Computed values

Nb2V4C3S3 (C2/c, no. 15)
functional: DFT (r2SCAN)
nearest neighbours (V–C): 2.03 Å
nearest neighbours (Nb–C): 2.17 Å
nearest neighbours (V–S): 2.49 Å

RhBi2 (P-1)
functional: r2SCAN+rVV10
nearest neighbours (Rh–Bi): 2.71 Å

GeSe2 (Ibam, no. 72)
functional: r2SCAN+rVV10
nearest neighbours (Ge–Se): 2.37 Å

Ca2LaInO (P4/mmm, no. 123)
functional: DFT (r2SCAN)
nearest neighbours (Ca–O): 2.44 Å
nearest neighbours (La–O): 2.54 Å
nearest neighbours (La–In): 3.46 Å

C14H12CoN4O5 (C2/m, no. 12)
functional: r2SCAN+rVV10
nearest neighbours (Co–O): 2.06 Å

Ca2In6Ga (Cmmm, no. 65)
functional: DFT (r2SCAN)
nearest neighbours (In–In): 2.87 Å
nearest neighbours (In–Ga): 3.38 Å
nearest neighbours (Ca–In): 3.42 Å

Cu2Au2Sb (P4/mbm, no. 127)
functional: DFT (r2SCAN)
nearest neighbours (Cu–Au): 2.66 Å
nearest neighbours (Cu–Sb): 2.71 Å

Y4CAsSe2 (P2/m, no. 10)
functional: DFT (r2SCAN)
nearest neighbours (Y–C): 2.57 Å
nearest neighbours (Y–As): 2.79 Å
nearest neighbours (Y–Se): 2.86 Å

Ba4Zn3In (Pmm2, no. 25)
functional: DFT (r2SCAN)
nearest neighbours (Zn–Zn): 2.53 Å
nearest neighbours (Zn–In): 2.64 Å
nearest neighbours (Ba–Zn): 3.38 Å

SrHg2In2 (I4/mmm, no. 139)
functional: DFT (r2SCAN)
nearest neighbours (Hg–Hg): 2.78 Å
nearest neighbours (Hg–In): 2.93 Å
nearest neighbours (Sr–Hg): 3.56 Å

Y3Mg3IrCuGa (P-6, no. 174)
functional: DFT (r2SCAN)
nearest neighbours (Mg–Cu): 2.69 Å
nearest neighbours (Y–Ir): 2.90 Å
nearest neighbours (Mg–Ga): 2.91 Å

MgVP2O7 (P-1, no. 2)
functional: r2SCAN+U
nearest neighbours (P–O): 1.50 Å
nearest neighbours (V–O): 2.04 Å
nearest neighbours (Mg–O): 2.07 Å